Calculated properties

compound	symmetry	case	method	remark	result
Zr5CuBi3	P63/mcm	(11-20) surface, ending in Zr over 2 Bi	r2SCAN meta-GGA	-	vertical relaxation of surface zirconium (negative towards the centre of the slab) -0.47 Å
tetragonal Li2Sr3(101) slab	P4_2/mnm	Sr-terminated, with Li beneath	r2SCAN meta-GGA	-	isotropic surface stress f (tensile positive) 0.0 N/m
orthorhombic CsTl(001) slab	Fddd	Cs-terminated, with Cs and 2 Tl beneath	r2SCAN meta-GGA	-	γ_surf 0.2 J/m^2
tetragonal Cu2AuGaTe4(101) slab	I-42m	Au-terminated, with Te beneath	r²SCAN+rVV10	-	work function Φ 5.2 eV
monoclinic CrP4	C2/c	-	r2SCAN meta-GGA	-	mean atomic volume 16 Å3/atom
tetragonal Ag2CdO4	I4_1/a	native Cd interstitial	HSE06 hybrid DFT	further charges may be stable	(2+/0) CTL above the VBM 1.50 eV; (2+/0) CTL below the CBM 0.65 eV
ScPd2Zn2	C2/m	(110) surface, ending in Zn over Pd	r2SCAN meta-GGA	-	work function Φ 4.1 eV
Ba5CaTe6	C2/m	(010) surface, ending in 2 Ba over 2 Te	r²SCAN+rVV10	-	vertical relaxation of surface barium (negative towards the centre of the slab) -0.17 Å